compound	space group	functional	theoretical band gap [eV]	expt.
RuK2O2	I4/mmm	HSE06+D3	0.75	-
bismuth telluride iodide (BiTeI)	Pmmn	HSE06	0.80	BiTeI (P3m1): optical gap 0.46 eV (light polarised E parallel to c, possibly direct transition)
Cu2Ta4O11	P1	r2SCAN+U	1.79	-
PF3	P213	r2SCAN	6.40	-
ZrSc2	Cmcm	r2SCAN	0.00	-
gallium(II) oxide (GaO)	P4_2/m	HSE06	3.44	-
rock salt calcia	Fm-3m	DD-r2SCANH	6.73	band gap 6.9 eV (direct, optical)
chalcopyrite AlGaN2	-	HSE06	4.27	-